* PtPdAl₂ (Fm-3m): vdW-DF-cx mean atomic volume 14.3 A^3/atom
* CoIrAg (I4mm): PBEsol formation energy 0.28 eV per atom
* beta-Ti3Au (Pm-3n): WC D(E) averaged from about 0.4 eV below to about 0.4 eV above E_F 1.075 states/eV per atom
* Ni₃Sn₄ (C2/m), shear strain of +3.6% between the [010] and [100] directions: HSE06 D(E) averaged from about 0.2 eV below to about 0.2 eV above E_F 0.294 states/eV per atom, ΔE vs. the undeformed cell 3.734 meV per atom, shearing stress 1.944 GPa